At the harmonic transition-state theory on r²SCAN+rVV10//rev-vdW-DF2 level, the reaction CH2NH* → CH2* + NH* on Al/Cu-terminated η2-CuAl(001) (axes b < c < a) (remark: the same calculation in rev-vdW-DF2 missed its lab check on barriers) shows a log10 of the forward rate constant in s⁻¹ at 200 °C of -4.2, a log10 of the forward rate constant in s⁻¹ at 300 °C of -1.0, a log10 of the forward rate constant in s⁻¹ at 400 °C of 1.3, a log10 of the reverse rate constant in s⁻¹ at 300 °C, per site at unit coverages of -0.7 and a log10 of the reaction probability per gas-surface collision at 300 °C of -0.3. According to PBEsol on HSE06 geometries, C on O's site next to interstitial Li in alpha-quartz SiO2 (space group P3221) (charge 0, spin 1/2, about C1 symmetry, nucleus: Si with 3 O at 1.61 to 1.63 Å and 1 C at 1.83 Å, 1.83 Å from the atom with the most spin) has a net unpaired spin inside the atomic Voronoi polyhedron of 0.018 electrons. According to r²SCAN+rVV10, Mo(CO)6 adsorbed on Si(100)-(2×1), with one F on each dimer atom (coverage 0.85 per nm², intact) (remark: not checked against measurements) has an energy of adsorption, negative when adsorption is favorable of -0.63 eV. According to r²SCAN+rVV10, the etch step *AlF2 + HF(g) → *AlF2-F + H (on 1 O), where F is shared with Al (HF splitting its H-F bond; once the site has reacted with 2 HF) on pristine amorphous Al2O3 (at a site with one Al that starts bonded to F at 1.67, F at 1.75, O at 1.87, O at 1.89 and O at 1.94 Å, 1.11 nm² cell) (remark: not checked against measurements; one patch of a glass that a learned potential made; other bonds change too) has an energy change for the same dissociation from isolated reactants to the lowest-energy product found, in any bonding arrangement of -1.67 eV. At the rev-vdW-DF2 level, the decomposition of CH3CH(CH3)OH* to CH3C(CH3)OH* + H* over Ru(0001) in the presence of coadsorbed cyclopentadienyl (Cp) at 1.9 nm⁻² (in-plane cell area 1.59 nm²) shows a C–H distance in the transition state, breaking bond of 1.51 Å, a magnitude of the imaginary frequency at the transition state in the rigid-slab approximation of 937 cm^-1, a q_Bader(ads) at the TS of -0.18 e and a ZPE(TS) − ZPE(reactant state) of -0.18 eV. At the r²SCAN with HSE06 band edges level, chromium in an interstitial position in ordered PbZr0.5Ti0.5O3 (space group No. 160) (remark: a lower state may be missing; a further charge may be stable) shows a minimum stable charge state of 0.00 e. At the rev-vdW-DF2 level, aluminum-assisted abstraction MoCl4* + Al* → MoCl3* + AlCl* on Mo(110) precovered with 14.3 Al per nm² (in-plane cell area 1.12 nm²) (remark: this method missed its lab check on clean surfaces' barriers; the clean surface's value is doubtful; the barrier may be too low, as DFT didn't follow the whole path) shows a change in transition-state energy from the clean surface, with both energies relative to the gas of 2.80 eV. According to PBEsol ΔSCF on HSE06 geometries, an Al atom (bonded to 5 O at 1.81 to 2.05 Å; 1.8 Å from the defect's centre; 1.7 Å into the amorphous Al2O3 from the interface) at an O vacancy (charge +1; spin moment 1 μB; 0.1 Å into the amorphous Al2O3 from the interface) in a stack of amorphous ZrO2/amorphous Al2O3 heterostructure (remark: atoms' shifts narrowly missed their lab check; one small model of the interface; atoms move off their sites; the defect has rebonded away from its first site; the frozen core made Al's shifts 12% off in test molecules) has an Al 2p binding-energy shift excluding final-state screening, vs. the same atom with no defect of 0.41 eV and a contribution of final-state screening to the aluminum 2p XPS shift compared with the same atom without the defect of -0.03 eV. At the DFT-r2SCAN level, scandium substituting for hafnium adjacent to sulfur substituting for oxygen in monoclinic HfO2 (space group No. 14) (charge state +3, at the O site coordinated by 3 Hf at 2.04–2.14 Å) (remark: such values missed their lab check, which had only other elements) shows an initial-state chemical shift of the hafnium 4f binding energy for one atom 3.0 Å from the centre of the defect, referenced to the perfect lattice of 0.64 eV, an initial-state chemical shift of the hafnium 4f binding energy for one atom 3.1 Å from the centre of the defect, referenced to the perfect lattice of 0.83 eV, an initial-state chemical shift of the hafnium 4f binding energy for one atom 3.6 Å from the centre of the defect, referenced to the perfect lattice of 0.90 eV and an initial-state chemical shift of the hafnium 4f binding energy for one atom 3.8 Å from the centre of the defect, referenced to the perfect lattice of 0.76 eV. At the optB88-vdW//rev-vdW-DF2 level, the reaction Ni(tmeda)* → Ni* + tmeda* on Al-terminated NiAl(100) (tmeda: tetramethylethylenediamine) (remark: this method puts whole depositions too far uphill) shows a reaction energy with each species adsorbed separately of 0.23 eV. According to r²SCAN ΔSCF, strontium substituting for zirconium adjacent to carbon substituting for oxygen in monoclinic ZrO2 (space group No. 14) (charge -2, on the O site with 4 Zr at 2.15 to 2.27 Å, atom: C with 1 O at 1.55 Å, 3 Zr at 2.09 to 2.33 Å and 1 Sr at 2.54 Å, part of the defect) (remark: such values missed their lab check; less sure, as charge may have moved towards the hole) has a C 1s core-level binding energy shift relative to interstitial C in charge state +4 of -9.88 eV and a final-state relaxation contribution to the C 1s BE shift (reference: C interstitial at charge +4) of -1.29 eV. According to TASK on r²SCAN geometries, BP (F-43m) with Sn on 6.25% of the B sites (2.7×10²¹ cm⁻³) (periodic array of neutral dopants, at the undoped r2SCAN lattice, no spin-orbit coupling) (remark: not checked against measurements) has a number of free electrons per dopant atom of 1. According to rev-vdW-DF2//r²SCAN+rVV10, the reaction WCl5 → WCl4* + Cl* (dissociative adsorption) on bare Nb(110) (1.23 nm² cell) (remark: r2SCAN+rVV10 missed its lab check on barriers) has an activation energy from the adsorbed state of 0.09 eV and a ΔE‡ measured from the infinitely separated reactants of -7.05 eV. According to DFT-r2SCAN, a Ga atom (with a share of the trapped electrons; neighbours O at 1.85, 1.95 and 2.01 Å; nearest metal In at 2.55 Å; 2.34 Å from the defect) at an O vacancy holding one H (charge -1; as H on metal; the missing O was bonded to 2 In, 1 Ga and 1 Zn; nearest metals In at 1.7 Å, Zn at 2.2 Å, Ga at 2.3 Å, In at 3.1 Å and Ga at 3.4 Å) in non-crystalline In–Ga–Zn oxide with [In]:[Ga]:[Zn] = 2:3:1 (remark: not checked against measurements; a learned potential made the glass; it may ionize in a larger cell; metals trap two of the electrons, and in HSE06 such forms are almost never as stable as charge +1; without the cell's charged background, about 0.2 eV higher per unit of positive charge; with the core hole its sign may differ) has a Ga 1s XPS binding energy shift (initial-state approximation) referenced to the mean of all Ga sites in the defect-free film of -0.38 eV and an initial-state Ga 1s core-level shift (CLS) from the same atom's binding energy in the pristine structure of 0.13 eV. At the HSE06 on r²SCAN geometries level, a Ga atom (bonded to 4 O; 2.43 Å from the defect) at interstitial H (charge -1; as a hydroxyl; nearest metals Zn at 2.4 Å, Ga at 2.4 Å, Ga at 2.6 Å, Ga at 2.8 Å and Zn at 3.1 Å) in non-crystalline In–Ga–Zn oxide with [In]:[Ga]:[Zn] = 1:3:6 (remark: such values missed their lab check; a learned potential made the glass; metals trap two of the electrons, and in HSE06 such forms are almost never as stable as charge +1) shows a NQCC C_Q for Ga-71 of -26.9 MHz. According to DFT-r2SCAN, an O atom (bonded to 1 Ga and 2 Zn; 2.57 Å from the defect) at interstitial H (charge -1; as H on metal; nearest metals Zn at 1.6 Å, Zn at 1.6 Å, Zn at 2.8 Å, Zn at 2.9 Å and Zn at 3.2 Å) in amorphous oxide of Ga and Zn in the atomic ratio 1:5 (remark: such values missed their lab check; a learned potential made the glass; usually not the lowest form at this charge; includes a lasting rearrangement of the glass) has a C_Q(¹⁷O) of 4.72 MHz and a η_Q of 0.37. At the PBEsol on HSE06 geometries level, tellurium substituting for arsenic adjacent to a gallium antisite on the arsenic site in ZB GaAs (charge 0, spin 1/2, about Cs symmetry, nucleus: As with 4 Ga at 2.43 to 2.49 Å, 3.96 Å from the atom with the most spin, mean of 2 alike) shows a ⁷⁵As nuclear quadrupole coupling constant of -19.3 MHz and a net unpaired spin inside the atomic Voronoi polyhedron of 0.027 electrons. According to PBEsol ΔSCF on r²SCAN+rVV10 geometries, a C atom (in C6H18N3Ti; bonded to 3 H and N; one of 6 alike) of the adsorbed product of the step Ti(NMe2)4 → Ti(NMe2)3* + NMe2* on adsorbate-free Pt (111) facet (surface coverage 0.94 nm⁻²) (remark: its lab check passed, but had no case like this; the program warned about the relaxation's electronic state; the product may have lower forms) has a C 1s core-level binding energy (CLBE, Fermi-level reference, aligned to one measured peak) of 285.16 eV. According to PBEsol on HSE06 geometries, technetium substituting for titanium in rutile (TiO2) (charge +2, spin 1/2, about C2 symmetry, nucleus: O with 3 Ti at 1.90 to 2.04 Å, 3.57 Å from the atom with the most spin, mean of 2 alike) has an isotropic part of the ¹⁷O hyperfine tensor of 0.03 MHz, an anisotropic ¹⁷O hyperfine coupling constant b (A∥ = a + 2b) of -0.80 MHz and a net unpaired spin inside the atomic Voronoi polyhedron of 0.003 electrons. At the r²SCAN ΔSCF level, an O atom (of a hydroxyl; neighbours Zn at 2.03 Å (which has 4 O), In at 2.22 Å (5 O), Ga at 2.27 Å (5 O); H at 0.975 Å; 0.98 Å from the defect) at interstitial H (charge +1; as a hydroxyl; nearest metals Zn at 2.2 Å, Zn at 2.4 Å, In at 2.6 Å, Zn at 2.6 Å and Ga at 2.9 Å) in amorphous In-Ga-Zn oxide (In:Ga:Zn = 1:3:2) (remark: a learned potential made the glass; without the cell's charged background, about 0.2 eV higher per unit of positive charge) shows an O 1s chemical shift in binding energy, referenced to the average of all O sites in the defect-free film of 1.07 eV. At the LAK on r²SCAN geometries level, an O atom (bonded to 3 In and 1 Ga; 3.41 Å from the defect) at interstitial H (charge +1; as a hydroxyl; nearest metals Ga at 2.4 Å, In at 2.6 Å, In at 2.7 Å, In at 3.4 Å and In at 3.6 Å) in amorphous oxide of In and Ga in the atomic ratio 3:1 (remark: such values missed their lab check; a learned potential made the glass) shows a C_Q(¹⁷O) of -1.57 MHz. According to B2GP-PLYP-D3(BJ)//ωB97X-D3(BJ), the gas-phase dissociative electron attachment e⁻ + SnCpMe3 → SnCpMe2⁻ + CH3 (remark: not checked against measurements) has a 0 K thermochemical threshold energy of 0.73 eV. According to rev-vdW-DF2, an ordered monolayer of the amine C4H11N (R-NH2 → RNH2*, R = butyl) on clean RuAl(110) (5.32 molecules per square nanometre, with 2 in the computational cell) (remark: not checked against measurements; r2SCAN+rVV10's magnetism here may be an artefact) has an energy of reaction per attached molecule starting from the unfunctionalised substrate and the gas (negative if downhill) of -1.16 eV, a grafting energy per unit area from the vapour onto the ungrafted surface (negative = favourable) of -6.2 eV/nm² and a work function of the bare surface of 4.94 eV. According to DFT-r2SCAN, an O atom (bonded to 3 Ga; to 4 Ga without the defect; 2.35 Å from the defect) at an O vacancy (charge 0; the missing O was bonded to 4 Ga; nearest metals Ga at 2.0 Å, Ga at 2.1 Å, Ga at 2.3 Å, Ga at 2.3 Å and Ga at 3.1 Å) in amorphous Ga2O3 (remark: such values missed their lab check; a learned potential made the glass) has a C_Q(¹⁷O) of 4.52 MHz and a η_Q of 0.17. According to LAK on r²SCAN geometries, an O atom (bonded to 4 In; 2.82 Å from the defect) at interstitial H (charge -1; as a hydroxyl; nearest metals In at 2.5 Å, In at 2.7 Å, In at 2.8 Å, In at 2.9 Å and In at 2.9 Å) in amorphous In2O3 (remark: such values missed their lab check; a learned potential made the glass; it may ionize in a larger cell; metals trap two of the electrons, and in HSE06 such forms are almost never as stable as charge +1; includes a lasting rearrangement of the glass) has a C_Q(¹⁷O) of -1.57 MHz. At the binary-encounter-Bethe (BEB) theory on G0W0 levels//ωB97X-D3(BJ) level, gaseous GaMe2(dmp) (name: (3-dimethylaminopropyl)dimethylgallium) (remark: not checked against measurements) shows a total electron ionization cross section at 70 eV of 26.9 Å², a total electron ionization cross section at 100 eV of 26.1 Å², a total electron ionization cross section at 200 eV of 20.8 Å², a total electron ionization cross section at 500 eV of 12.4 Å² and a total electron ionization cross section at 1000 eV of 7.64 Å². At the DFT-r2SCAN level, oxygen in an interstitial position adjacent to magnesium substituting for silicon in 4H-SiC (4H polytype, charge +1, Cs symmetry, atom: the defect's O, with 1 C, 1 Si and 1 Mg as neighbours) shows an on-site IFC along the stiffest principal axis (rest of the lattice fixed) of 48.0 eV/Å², an on-site force constant along the intermediate principal axis (all other atoms fixed) of 20.9 eV/Å² and an on-site force constant along the softest direction (all other atoms fixed) of 4.65 eV/Å². At the DFT-PBEsol level, cubic rocksalt (B1) AlN with lithium and silicon substituting 8.33% and 16.7% of the cations, respectively (stress-free, Al36Si8Li4N48 SQS supercell, one configuration) (remark: not checked against measurements) shows an a-axis length of 4.025 Å. According to optB88-vdW on rev-vdW-DF2 geometries, an ordered monolayer of C6H6O (R-OH → RO* + ½ H2, R = phenyl) on bare Ir(111) (3.93 molecules per nm², 2 per cell) (remark: not checked against measurements; a thicker slab probably binds a little more strongly; a ring has leant over, and binds through its carbons) has an energy of reaction per attached molecule starting from the unfunctionalised substrate and the gas (negative if downhill) of -0.90 eV. According to DFT-HSE06, hydrogen in an interstitial position adjacent to sodium substituting for copper in Cu2O (space group No. 224) (energetically preferred configuration in each charge state) (remark: the supercell may bias an open shell's anisotropy; it may have changed its form; not checked against measurements) has a Fermi level above E_V at which the stable charge state changes between +1 and 0, for a hydrostatic volume change of -1.5% of 0.975 eV. At the ωB97M-V/C-PCM//B3LYP-D4 level, the aqueous Al(OH)2(H2O)-NH2 + HF reaction (Al–N cleavage, AlN cluster model) (plus 3 explicit H2O, etchant conc. 1 M, route beginning with attachment of the incoming group to the metal) (remark: this method missed its lab check; the metal has fewer neighbors than in many solids, so may react far more easily than its film; the metal may hold too few waters; ωB97M-V's barriers on metals are below measured ones) shows a free energy of activation ΔG_act (25 °C, max. rise from reactants or any prior minimum) of 31.8 kJ mol⁻¹ and a common logarithm of the transition-state theory (TST) rate per bond per second in 1 molar etchant at 25 °C of 7.2. According to DFT-HSE06, magnesium substituting for gallium adjacent to iron substituting for gallium in wurtzite GaN (charge -1, spin 5/2, about Cs symmetry, nucleus: Ga with 4 N at 1.94 to 1.95 Å, 3.18 Å from the atom with the most spin) (remark: the isotropic part lacks core polarization) has a ⁶⁹Ga A-tensor eigenvalue of least magnitude of 5.15 MHz, a ⁶⁹Ga principal hyperfine coupling constant (second largest in magnitude) of 5.93 MHz and a ⁶⁹Ga principal hyperfine coupling constant (largest in magnitude) of 8.26 MHz.